Relaxed structures from a DFT study of interstitial Li at the perfect screw dislocation in InP (F-43m)

They can include metastable forms and reference structures, such as a clean host or a free molecule. Learned potentials proposed many of the starting structures, and made any amorphous part.

The defect in the dipole's cell (In288LiP288, charge +1), relaxed in r2SCAN:
577
Lattice="22.1075 -20.4519 2.0873 21.4886 20.4519 -2.0897 0 0 16.707" pbc="T T T"
In 31.321 10.642 -1.025
P 14.399 9.716 -0.794
P 28.896 9.845 -0.798
In 14.391 7.159 -0.702
P 26.485 6.434 -0.603
P 21.647 9.804 -0.568
In 16.805 10.586 -0.635
In 24.055 10.679 -0.611
P 16.805 13.144 -0.603
In 26.461 14.108 -0.639
P 19.249 6.373 -0.541
In 21.653 7.248 -0.52
P 24.05 13.236 -0.54
In 19.209 14.019 -0.509
In 19.276 3.822 -0.379
P 19.188 16.573 -0.347
In 21.587 17.46 -0.326
In 17.098 0.402 -0.043
In 42.379 0.417 0.024
P 21.499 20.005 -0.026
In 6.023 0.496 0.106
P 26.749 -3.804 0.421
In 14.698 -3.078 0.413
In 31.33 0.487 0.404
P 5.917 3.034 0.416
In 37.414 3.753 0.443
In 29.156 -2.925 0.517
P 35.003 2.836 0.619
P 12.347 -4.05 0.738
In 8.325 3.845 0.68
In 12.285 -6.567 0.818
P 8.328 6.412 0.785
P 31.631 -7.221 0.865
In 32.553 7.221 0.909
P 10.748 9.773 1.023
P 32.549 9.781 1.024
In 10.745 7.206 1.134
P 9.837 -7.253 1.182
In 34.03 -6.381 1.236
P 30.121 6.453 1.23
P 33.995 -3.781 1.332
In 30.105 3.915 1.274
In 13.172 10.579 1.251
In 27.69 10.701 1.322
P 13.23 2.886 1.382
P 15.615 6.334 1.423
P 27.696 13.262 1.412
P 11.151 -0.617 1.522
In 18.023 7.199 1.532
In 25.274 7.285 1.492
P 18.018 9.757 1.469
P 25.277 9.841 1.464
In 20.425 10.63 1.522
In 15.583 13.995 1.47
P 4.944 -3.786 1.643
In 36.437 -3.037 1.635
In 7.342 -2.878 1.564
P 27.724 3.008 1.624
In 15.626 3.775 1.586
P 22.871 6.405 1.574
P 20.417 13.187 1.578
In 22.823 14.062 1.568
P 20.49 2.963 1.74
In 22.885 3.851 1.733
P 22.791 16.615 1.746
P 36.262 -0.49 1.975
In 13.46 0.378 2.006
In 27.702 0.451 1.969
P 18.197 -0.471 2.115
P 25.336 -0.425 2.068
In 20.585 0.419 2.067
In 38.704 0.385 2.086
In 2.388 0.454 2.082
P 7.238 -0.358 2.172
P 20.808 -17.488 2.402
In 23.21 -16.601 2.412
P 23.096 -3.842 2.396
In 18.279 -3.02 2.389
P 15.881 -3.898 2.527
In 25.494 -2.961 2.455
P 38.648 2.922 2.497
In 4.718 3.874 2.522
P 23.181 -14.046 2.564
In 18.33 -13.262 2.603
In 25.589 -13.179 2.645
In 20.733 -9.828 2.615
P 20.724 -7.27 2.561
In 23.129 -6.397 2.571
P 15.916 -14.138 2.707
P 18.324 -10.703 2.667
P 25.588 -10.618 2.674
P 28.002 -7.184 2.728
In 15.891 -6.453 2.666
P 30.457 -3.76 2.716
In 11.037 -3.022 2.698
In 27.996 -9.746 2.818
P 9.552 3.122 2.84
In 33.797 3.777 2.822
In 13.484 -9.862 2.882
P 13.487 -7.309 2.921
In 30.423 -6.341 2.912
P 33.783 6.341 2.945
In 9.485 0.586 3.09
In 31.33 10.666 3.15
P 35.285 -7.314 3.301
In 8.627 -6.333 3.315
In 31.248 0.622 3.33
P 11.982 6.343 3.274
P 31.347 3.147 3.37
In 11.987 3.771 3.395
In 28.906 7.279 3.363
P 14.381 9.758 3.387
P 28.91 9.838 3.38
P 8.663 -3.761 3.515
In 32.835 -3.052 3.523
In 14.392 7.193 3.478
In 16.796 10.602 3.541
In 26.459 14.096 3.532
P 19.241 6.354 3.637
P 26.496 6.435 3.569
P 21.645 9.793 3.608
In 24.052 10.668 3.565
P 16.789 13.162 3.573
P 24.05 13.224 3.635
P 37.681 -3.899 3.697
P 16.852 2.915 3.722
In 26.508 3.883 3.702
In 21.646 7.236 3.656
In 19.198 14.031 3.669
In 3.704 -2.952 3.778
In 40.082 -3.02 3.836
P 24.113 3.002 3.831
In 19.258 3.798 3.802
P 19.167 16.587 3.835
In 21.57 17.471 3.858
P 40.002 -0.471 4.11
P 29 -0.374 4.074
In 16.896 0.379 4.142
In 24.177 0.458 4.143
P 3.535 -0.418 4.162
P 21.806 -0.447 4.164
In 35.284 0.391 4.218
In 42.395 0.419 4.161
In 5.907 0.453 4.248
P 21.463 20.017 4.164
P 14.458 -0.491 4.252
P 24.425 -17.453 4.481
In 19.573 -16.65 4.511
P 19.495 -3.877 4.485
In 21.891 -2.993 4.465
In 19.517 -6.43 4.646
P 26.736 -3.791 4.591
In 14.633 -3.036 4.59
P 5.942 3.016 4.596
In 37.438 3.783 4.64
P 19.551 -14.093 4.676
P 26.801 -14.023 4.74
In 21.96 -13.214 4.658
P 21.953 -10.656 4.705
In 24.363 -9.785 4.748
P 17.114 -7.305 4.738
P 24.356 -7.224 4.679
In 29.136 -2.903 4.678
P 32.986 -0.64 4.713
In 14.714 -13.281 4.832
In 17.119 -9.859 4.77
In 26.764 -6.353 4.782
P 35.035 2.892 4.835
In 29.209 -13.175 4.928
P 14.713 -10.729 4.926
P 29.206 -10.618 4.923
P 12.193 -3.781 4.888
In 8.325 3.96 4.902
P 31.634 -7.254 5.044
In 12.23 -6.374 4.987
P 8.314 6.494 4.976
In 32.55 7.219 5.082
In 31.627 -9.816 5.157
P 10.75 9.788 5.203
P 32.548 9.78 5.195
In 10.752 7.224 5.31
P 9.832 -7.221 5.363
In 34.083 -6.579 5.404
P 30.127 6.433 5.432
P 34.148 -4.058 5.486
In 30.104 3.881 5.532
In 13.171 10.586 5.47
In 27.683 10.693 5.491
P 13.211 2.824 5.592
P 15.607 6.312 5.592
P 18.016 9.753 5.637
P 25.274 9.829 5.64
P 27.679 13.248 5.591
In 7.365 -2.925 5.714
P 22.871 6.403 5.75
In 18.015 7.192 5.705
In 25.275 7.273 5.666
In 20.425 10.63 5.694
P 20.422 13.188 5.746
In 15.582 13.986 5.667
In 22.83 14.067 5.739
P 4.953 -3.803 5.812
In 36.501 -3.082 5.811
P 27.71 3.039 5.809
In 15.611 3.746 5.771
P 20.498 2.962 5.913
In 22.895 3.85 5.904
P 22.805 16.623 5.91
In 9.46 0.548 6.041
In 27.78 0.503 6.133
P 18.201 -0.481 6.213
P 36.576 -0.538 6.177
P 25.4 -0.405 6.249
In 20.584 0.416 6.208
P 7.121 -0.419 6.299
In 38.911 0.4 6.268
In 2.37 0.454 6.295
In 13.354 0.341 6.437
In 18.267 -3.025 6.547
P 20.803 -17.49 6.571
In 23.205 -16.607 6.581
P 23.111 -3.832 6.583
In 25.51 -2.945 6.641
P 23.181 -14.052 6.738
P 20.731 -7.261 6.745
P 15.872 -3.911 6.66
P 38.687 2.926 6.673
In 4.713 3.874 6.673
In 18.339 -13.247 6.783
In 25.589 -13.18 6.823
P 25.58 -10.623 6.849
In 20.74 -9.819 6.796
In 15.89 -6.464 6.825
In 23.138 -6.388 6.752
P 15.929 -14.114 6.899
P 18.331 -10.69 6.852
P 27.985 -7.21 6.897
P 30.407 -3.807 6.861
In 13.481 -9.863 7.018
In 27.993 -9.771 6.989
P 13.477 -7.308 7.017
P 32.981 -0.643 6.957
P 9.541 2.983 6.97
In 33.76 3.787 7.018
In 30.4 -6.372 7.076
In 11.042 -3.131 7.129
P 33.77 6.349 7.127
In 31.321 10.645 7.327
P 11.968 6.336 7.445
In 8.605 -6.355 7.506
In 32.836 -3.162 7.451
In 11.938 3.77 7.546
In 28.891 7.298 7.531
P 35.276 -7.308 7.56
P 11.15 -0.616 7.612
P 31.343 3.025 7.591
P 14.399 9.715 7.561
P 28.897 9.846 7.555
P 8.613 -3.798 7.729
In 14.39 7.159 7.652
In 16.805 10.586 7.719
In 24.057 10.677 7.739
In 26.462 14.106 7.711
P 19.25 6.374 7.812
P 26.491 6.431 7.751
In 21.655 7.248 7.831
P 21.648 9.804 7.784
P 16.805 13.144 7.752
P 24.051 13.234 7.812
In 19.209 14.02 7.844
P 37.67 -3.91 7.921
In 3.72 -2.938 7.944
P 16.884 2.931 7.902
In 26.503 3.878 7.908
In 40.069 -3.026 8.034
P 24.107 3 8.012
In 19.278 3.822 7.972
P 19.187 16.574 8.008
In 21.586 17.46 8.028
In 35.18 0.352 8.144
P 3.622 -0.4 8.338
P 21.784 -0.435 8.339
P 28.891 -0.423 8.297
In 17.1 0.403 8.311
In 24.179 0.454 8.309
In 31.211 0.568 8.343
P 21.497 20.006 8.329
P 14.77 -0.536 8.402
P 39.995 -0.482 8.372
In 42.379 0.417 8.379
In 6.023 0.496 8.46
In 21.878 -2.983 8.638
P 24.417 -17.449 8.658
In 19.596 -16.632 8.692
P 19.478 -3.866 8.658
In 21.97 -13.21 8.833
In 19.507 -6.422 8.823
P 26.746 -3.805 8.772
In 14.699 -3.076 8.767
P 5.916 3.034 8.77
In 37.418 3.75 8.799
P 19.563 -14.082 8.852
P 26.804 -14.02 8.917
P 21.959 -10.654 8.882
In 17.107 -9.85 8.949
In 24.367 -9.785 8.927
P 17.099 -7.291 8.918
P 24.358 -7.227 8.858
In 29.157 -2.939 8.873
In 14.701 -13.257 9.012
In 26.766 -6.362 8.957
P 35.01 2.828 8.979
In 8.325 3.845 9.034
In 29.206 -13.151 9.138
P 14.689 -10.695 9.103
P 29.212 -10.594 9.112
P 12.348 -4.048 9.092
P 8.328 6.413 9.139
P 31.628 -7.219 9.222
In 12.286 -6.565 9.171
In 31.638 -9.792 9.34
In 32.557 7.234 9.267
P 10.748 9.773 9.376
P 32.553 9.792 9.379
P 9.838 -7.251 9.535
In 10.745 7.206 9.488
In 34.029 -6.385 9.592
P 30.121 6.492 9.602
In 13.172 10.58 9.607
P 33.994 -3.787 9.689
P 13.229 2.887 9.734
In 30.125 3.963 9.691
In 27.69 10.705 9.673
P 15.615 6.334 9.776
In 25.275 7.287 9.841
P 18.019 9.758 9.822
P 25.278 9.842 9.816
P 27.696 13.265 9.765
In 15.583 13.994 9.825
In 7.342 -2.879 9.916
P 11.151 -0.616 9.874
In 15.626 3.776 9.938
P 22.871 6.407 9.926
In 18.024 7.2 9.884
In 20.426 10.63 9.874
P 20.418 13.187 9.93
In 22.824 14.062 9.92
P 4.944 -3.788 9.995
In 36.435 -3.039 9.991
P 27.742 3.033 9.993
P 20.491 2.964 10.092
In 22.886 3.853 10.081
P 22.792 16.614 10.098
P 36.256 -0.492 10.333
P 25.375 -0.412 10.44
In 13.459 0.379 10.358
In 20.589 0.421 10.418
In 38.699 0.383 10.442
In 2.387 0.455 10.436
In 27.744 0.486 10.386
P 18.2 -0.469 10.468
P 7.237 -0.358 10.525
In 18.281 -3.018 10.742
P 20.808 -17.487 10.756
In 23.21 -16.6 10.765
P 23.106 -3.835 10.75
In 25.505 -2.953 10.813
P 23.181 -14.046 10.918
P 20.728 -7.267 10.915
In 23.134 -6.391 10.926
P 15.884 -3.895 10.881
P 38.651 2.921 10.852
In 4.718 3.875 10.876
In 18.332 -13.26 10.957
In 25.589 -13.178 10.999
P 18.327 -10.701 11.02
P 25.587 -10.616 11.028
In 20.736 -9.825 10.969
In 15.894 -6.45 11.02
P 15.919 -14.139 11.06
P 28 -7.182 11.08
P 30.447 -3.754 11.076
In 11.037 -3.021 11.051
In 13.489 -9.856 11.237
In 27.995 -9.744 11.172
P 9.552 3.122 11.194
In 33.783 3.773 11.178
P 13.489 -7.304 11.275
In 30.419 -6.337 11.267
In 31.366 0.537 11.264
P 33.784 6.338 11.297
In 9.485 0.586 11.443
In 31.331 10.671 11.504
P 11.983 6.343 11.627
P 35.285 -7.313 11.657
In 8.627 -6.332 11.668
P 31.353 3.072 11.742
In 11.987 3.771 11.748
In 28.895 7.305 11.722
P 14.382 9.758 11.741
P 28.907 9.857 11.74
In 14.392 7.193 11.832
P 8.664 -3.759 11.868
In 32.826 -3.045 11.871
P 26.491 6.447 11.926
In 16.797 10.601 11.895
In 24.052 10.669 11.917
P 16.791 13.161 11.927
In 26.459 14.097 11.885
P 19.24 6.355 11.99
In 21.645 7.237 12.007
P 21.645 9.794 11.961
P 24.05 13.225 11.987
In 19.2 14.03 12.022
P 37.68 -3.9 12.052
In 3.705 -2.952 12.13
P 16.851 2.916 12.075
In 26.497 3.896 12.056
In 40.082 -3.021 12.191
P 24.108 3.007 12.185
In 19.256 3.799 12.152
P 19.168 16.586 12.188
In 21.571 17.47 12.211
P 39.997 -0.471 12.466
P 3.535 -0.419 12.515
P 21.807 -0.445 12.517
P 29.125 -0.312 12.483
In 16.893 0.38 12.493
In 42.392 0.418 12.516
In 24.176 0.463 12.492
P 21.463 20.016 12.516
P 14.456 -0.49 12.605
In 35.274 0.392 12.577
In 5.908 0.453 12.601
P 24.425 -17.452 12.835
P 19.498 -3.876 12.839
In 21.894 -2.992 12.818
In 19.575 -16.65 12.866
P 26.752 -3.777 12.947
In 14.633 -3.035 12.942
P 5.943 3.016 12.949
P 19.552 -14.093 13.03
In 21.962 -13.212 13.012
P 24.362 -7.217 13.033
In 19.519 -6.43 13
In 29.147 -2.865 13.041
P 32.955 -0.616 13.046
In 37.438 3.782 12.993
P 26.801 -14.022 13.093
P 21.955 -10.653 13.059
In 17.12 -9.859 13.123
In 24.366 -9.779 13.102
P 17.116 -7.305 13.092
In 26.772 -6.342 13.135
In 14.716 -13.284 13.184
P 12.193 -3.779 13.241
P 35.035 2.894 13.187
In 29.209 -13.174 13.281
P 14.714 -10.731 13.279
P 29.207 -10.617 13.276
In 12.231 -6.371 13.341
In 8.325 3.961 13.256
P 8.315 6.494 13.33
P 31.633 -7.252 13.396
In 32.558 7.22 13.433
In 31.628 -9.814 13.51
P 32.548 9.78 13.548
P 10.751 9.788 13.556
P 9.833 -7.216 13.717
In 10.753 7.224 13.663
In 34.081 -6.571 13.756
P 34.142 -4.047 13.834
P 30.129 6.448 13.783
In 13.171 10.59 13.822
P 13.211 2.824 13.946
In 30.09 3.91 13.866
P 15.607 6.311 13.946
In 27.678 10.702 13.85
P 27.677 13.255 13.947
In 25.268 7.28 14.022
P 18.017 9.753 13.991
P 25.27 9.835 13.995
In 20.425 10.629 14.048
In 15.582 13.986 14.019
In 7.366 -2.925 14.068
In 15.611 3.746 14.124
P 22.866 6.406 14.103
In 18.015 7.192 14.059
P 20.422 13.188 14.1
In 22.83 14.067 14.093
P 4.953 -3.802 14.166
In 36.498 -3.081 14.165
Li 30.974 0.801 14.183
P 27.699 3.047 14.162
P 20.491 2.963 14.265
In 22.885 3.854 14.255
P 22.806 16.623 14.264
In 9.461 0.548 14.395
P 36.564 -0.537 14.536
In 27.749 0.507 14.506
P 18.194 -0.483 14.563
P 25.389 -0.412 14.604
In 20.574 0.417 14.555
In 38.902 0.4 14.623
In 2.371 0.453 14.647
P 7.121 -0.419 14.652
In 13.353 0.341 14.791
P 20.803 -17.49 14.926
In 23.205 -16.607 14.935
P 23.111 -3.832 14.937
In 18.266 -3.026 14.899
P 15.871 -3.912 15.012
In 25.512 -2.954 14.997
P 38.685 2.926 15.027
In 4.714 3.873 15.026
P 23.182 -14.052 15.091
In 18.339 -13.247 15.137
In 20.74 -9.819 15.149
P 20.732 -7.262 15.099
In 23.139 -6.389 15.107
In 25.589 -13.179 15.176
P 18.331 -10.691 15.205
P 25.581 -10.622 15.202
In 15.889 -6.465 15.178
P 30.406 -3.806 15.216
P 15.929 -14.116 15.252
In 27.993 -9.77 15.343
P 27.986 -7.209 15.251
P 32.951 -0.621 15.329
P 9.541 2.983 15.323
In 13.482 -9.865 15.371
P 13.476 -7.309 15.37
In 30.4 -6.37 15.43
In 33.73 3.765 15.362
In 11.041 -3.131 15.483
P 33.762 6.331 15.478
In 32.833 -3.152 15.8
P 11.968 6.336 15.799
P 35.276 -7.303 15.911
In 8.605 -6.353 15.861
P 31.331 2.891 15.891
In 11.938 3.77 15.9
In 28.885 7.298 15.889
P 11.15 -0.616 15.967
P 8.613 -3.796 16.083
P 37.671 -3.91 16.272
In 3.721 -2.938 16.298
P 16.883 2.93 16.256
In 26.487 3.884 16.261
In 40.07 -3.027 16.387
P 24.094 3 16.362
In 35.171 0.358 16.503
P 28.962 -0.404 16.633
P 39.995 -0.482 16.723
P 3.622 -0.4 16.69
P 21.764 -0.44 16.686
In 24.15 0.455 16.655
P 14.769 -0.537 16.756
P 24.417 -17.45 17.012
In 19.595 -16.633 17.046
P 19.473 -3.869 17.011
In 21.873 -2.987 16.991
P 19.562 -14.083 17.206
In 21.97 -13.211 17.187
P 21.959 -10.655 17.236
P 24.36 -7.227 17.212
In 19.504 -6.426 17.176
P 26.804 -14.02 17.271
In 17.103 -9.855 17.302
In 24.367 -9.785 17.281
P 17.096 -7.296 17.271
In 26.769 -6.363 17.312
In 14.694 -13.267 17.366
In 29.206 -13.151 17.491
P 14.685 -10.703 17.456
P 29.212 -10.594 17.465
In 31.639 -9.793 17.693
